crystal	space group	theory	mean electron effective mass [electron masses]
TlPbBr3	Pnma, no. 62	r2SCAN	0.42
C4H11NO2Te	Pmn2_1, no. 31	HSE06+D3(BJ)	0.93